DFT results

Compound; Space group; Method; Remark; Result
Al2InBNP3; #8; HSE06; -; "reciprocal of the direction-averaged inverse hole effective mass 0.292 m₀; energy of mixing ΔE_mix (reference states: Al3BNP3 and In3BNP3, both in space group Cm) -68.57 meV atom⁻¹"
Cs2TaOBrF4; I4mm; r2SCAN; -; reciprocal of the direction-averaged inverse hole effective mass 1.878 m₀
BaSr2O3; Cmcm; r²SCAN+D3(BJ); doubtful; reciprocal of the direction-averaged inverse hole effective mass 0.877 m₀
CsRb2Ir3Te6; Cm; PBEsol; doubtful; reciprocal of the direction-averaged inverse hole effective mass 1.057 m₀
Li2ZnBr2Cl2; Cmm2; r²SCAN+D3(BJ); -; "reciprocal of the direction-averaged inverse hole effective mass 1.100 m₀; maximum phonon frequency at Γ (simulation cell) 385.0 cm-1; energy of mixing ΔE_mix (reference states: Li2ZnBr4 and Li2ZnCl4, both in space group P-42m) 0.582 meV atom⁻¹"
CsRb3TeHI; Imm2; PBEsol; doubtful; reciprocal of the direction-averaged inverse hole effective mass 1.424 m₀
Ba2La2O2Se2S; #12; r²SCAN+D3(BJ)-ATM; doubtful; reciprocal of the direction-averaged inverse hole effective mass 1.432 m₀
SrCaW2O8; #82; r²SCAN+rVV10; doubtful; reciprocal of the direction-averaged inverse hole effective mass 2.264 m₀
B4AsP3; #8; optB86b-vdW; -; "reciprocal of the direction-averaged inverse hole effective mass 0.352 m₀; energy of mixing ΔE_mix (reference states: BAs and BP, both in space group P63mc) 14.04 meV atom⁻¹"
Cd4SSeTe2; #111; LMBJ; -; reciprocal of the direction-averaged inverse hole effective mass 0.374 m₀
Ga2Al2NP3; #5; PBEsol; -; "reciprocal of the direction-averaged inverse hole effective mass 0.308 m₀; shear modulus (VRH average) 56.99 GPa; Young's modulus (Voigt–Reuss–Hill average) 144.5 GPa; Hill-averaged Poisson ratio 0.268; Vickers hardness predicted by an empirical model 8.605 GPa"
MgBe7S5Se3; #156; r²SCAN+SOC; -; reciprocal of the direction-averaged inverse hole effective mass 0.558 m₀